Q: What does LAK on r²SCAN geometries give for an O atom (bonded to 3 In and 1 Zn; 2.69 Å from the defect) at an O vacancy holding two H (charge 0; as two H on metals; the missing O was bonded to 3 In and 1 Ga; nearest metals Ga at 1.9 Å, In at 2.3 Å, In at 2.4 Å, In at 2.8 Å and In at 3.6 Å) in amorphous InGaZnO4 of low density (5.53 g/cm³) (remark: such values missed their lab check; a learned potential made the glass; includes a lasting rearrangement of the glass)?
A: The ¹⁷O NMR quadrupolar coupling parameter C_Q is 2.91 MHz.